- Ti4Ta3MoC6 (P1): HISS+SOC density of states N(E) averaged over approximately EF ± 0.4 eV 0.278 states/eV per atom
- FeSn2 (Fmmm), As substituting for Fe, 1 in 12: DFT-LDA density of states N(E) averaged over approximately EF ± 0.4 eV 0.749 states/eV per atom, spin polarisation near the Fermi level 1.26 %, total magnetic moment per cell 1.497 μ_B, maximum local spin moment 1.811 μ_B
- cubic AuBiTe (#198): HSE06 hybrid DFT density of states N(E) averaged over approximately EF ± 0.4 eV 0.385 states/eV per atom
- monoclinic NiCu₂Al (#8): DFT (PBEsol) density of states N(E) averaged over approximately EF ± 0.4 eV 0.508 states/eV per atom
- tetragonal TiTaCo₂Al₄ (#99): vdW-DF density of states N(E) averaged over approximately EF ± 0.4 eV 0.700 states/eV per atom
- orthorhombic NiCo₂Ge₂ (#51), In_Ge (9-fold site), substituted fraction x = 1/12: HSE06 hybrid DFT density of states N(E) averaged over approximately EF ± 0.4 eV 0.327 states/eV per atom
- orthorhombic Fe₃O₄ (#38), Zr_Fe (site 1 of 2), substituted fraction x = 1/18: r2SCAN meta-GGA density of states N(E) averaged over approximately EF ± 0.4 eV 0.302 states/eV per atom, spin polarisation near the Fermi level -21.00 %, total magnetic moment per cell 4.725 μ_B, maximum local spin moment 3.833 μ_B
- orthorhombic VCu₅Al₂ (#47), neutral Al_Cu (next to 8 Cu), supercell size: 32 atoms: DFT-LDA density of states N(E) averaged over approximately EF ± 0.4 eV 0.479 states/eV per atom, total magnetic moment per cell 0.006 μ_B, maximum local spin moment 0.947 μ_B
- cubic TiFe₃C (#221), W_Ti, substituted fraction x = 1/8: r2SCAN meta-GGA density of states N(E) averaged over approximately EF ± 0.4 eV 0.567 states/eV per atom
- ScHf2Al9 (P4/mmm), neutral B interstitial, 24-atom cell: r2SCAN+SOC density of states N(E) averaged over approximately EF ± 0.4 eV 0.348 states/eV per atom
- MgTiCu4 (F-43m), neutral Cu vacancy, 24-atom cell: HISS density of states N(E) averaged over approximately EF ± 0.4 eV 0.450 states/eV per atom
- rhombohedral MnIn₂GeO₆ (#146), Ga_Mn, substituted fraction x = 1/4: DFT (PBEsol) (remark: doubtful: the moment doesn't fit the electron count, so bands are partly filled on this k-mesh) density of states N(E) averaged over approximately EF ± 0.4 eV 0.040 states/eV per atom, spin polarisation near the Fermi level -12.25 %, total magnetic moment per cell 14.94 μ_B, maximum local spin moment 4.144 μ_B
- monoclinic Ti₅VPb₂O (#8): r2SCAN meta-GGA density of states N(E) averaged over approximately EF ± 0.4 eV 0.848 states/eV per atom, E_mix (ref. Ti₆Pb₂O and V₆Pb₂O, both P-3m1) -4.610 meV atom⁻¹
- Ti2MoAl (P4/mmm), neutral Mo vacancy, 32-atom cell: HSE06 hybrid DFT density of states N(E) averaged over approximately EF ± 0.4 eV 0.534 states/eV per atom
- cubic HfMn₄Ga (#216), neutral V_Hf, supercell size: 24 atoms: r2SCAN meta-GGA (remark: doubtful: the cell may not be fully relaxed) density of states N(E) averaged over approximately EF ± 0.4 eV 1.056 states/eV per atom, spin polarisation near the Fermi level 14.77 %, total magnetic moment per cell 31.07 μ_B, maximum local spin moment 2.570 μ_B
- A15 Mo₃Pt (#223), W_Mo, substituted fraction x = 1/24: DFT (PBEsol) density of states N(E) averaged over approximately EF ± 0.4 eV 0.988 states/eV per atom
- orthorhombic In₃NAsSb (#44), Al_In (site 1 of 3), substituted fraction x = 1/15: DFT (PBEsol) (remark: doubtful: it relaxed to a cell whose proportions differ from the given one's by over 8%) density of states N(E) averaged over approximately EF ± 0.4 eV 0.235 states/eV per atom
- tetragonal BaAg₂GaSn (#129), Mg_Sn, doped with 25% magnesium: DFT (PBEsol) (remark: doubtful) density of states N(E) averaged over approximately EF ± 0.4 eV 0.494 states/eV per atom
- NiSi (Pmmn), Sb substituting for Si, 1 in 16: HSE06 hybrid DFT density of states N(E) averaged over approximately EF ± 0.4 eV 0.259 states/eV per atom
- monoclinic Ca₃Ni₆Cu₂Al (#12): DFT-LDA density of states N(E) averaged over approximately EF ± 0.4 eV 0.655 states/eV per atom
- monoclinic Bi₃AsSe₂ (#15): r2SCAN+SOC density of states N(E) averaged over approximately EF ± 0.4 eV 0.451 states/eV per atom
- eta2-AlCu: r2SCAN meta-GGA density of states N(E) averaged over approximately EF ± 0.4 eV 0.201 states/eV per atom
- Hf4SiC2 (P21/m), B substituting for C, 1 in 8: r2SCAN+SOC density of states N(E) averaged over approximately EF ± 0.4 eV 0.389 states/eV per atom
- tetragonal Ca₄In₂O (#141), Pb_Ca (13-fold site), substituted fraction x = 1/16: DFT (PBEsol) density of states N(E) averaged over approximately EF ± 0.4 eV 0.374 states/eV per atom